MoO2Br2* → MoOBr2* + O* on Mo(110) by harmonic transition-state theory on optB88-vdW//rev-vdW-DF2 (remark: the same calculation in rev-vdW-DF2 missed its lab check on barriers; it probably has a faster way to split; further bonds break past the saddle) -> log10(k_f/s⁻¹) at 200 °C 9.0, log10(k_f/s⁻¹) at 300 °C 9.6, log10(k_f/s⁻¹) at 400 °C 10.1, log₁₀(k_−1/s⁻¹), reverse step, per site with θ = 1 for each reacting adsorbate, T = 300 °C 8.2, log10 of the reactive sticking probability at 300 °C 0.0
conversion of surface-bound N2H4 to surface-bound NH2NH and one H adatom on Ru(0001) with acac preadsorbed at an areal density of 2.5 nm⁻², 1.59 nm² cell, acac: acetylacetonate by harmonic transition-state theory on RPBE//rev-vdW-DF2 (remark: the barrier may be too high, as the path starts above the reactants' lowest state) -> log10(k_f/s⁻¹) at 200 °C 5.7, log10(k_f/s⁻¹) at 300 °C 7.2, log10(k_f/s⁻¹) at 400 °C 8.3, log₁₀(k_−1/s⁻¹), reverse step, per site with θ = 1 for each reacting adsorbate, T = 300 °C 0.6
dissociation step *CCHCHCCHC → *CHCCHCHC + *C on the (111) facet of Rh by harmonic transition-state theory on optB88-vdW//rev-vdW-DF2 (remark: the same calculation in rev-vdW-DF2 missed its lab check on barriers) -> log10(k_f/s⁻¹) at 200 °C 0.8, log10(k_f/s⁻¹) at 300 °C 3.0, log10(k_f/s⁻¹) at 400 °C 4.6, log₁₀(k_−1/s⁻¹), reverse step, per site with θ = 1 for each reacting adsorbate, T = 300 °C 3.3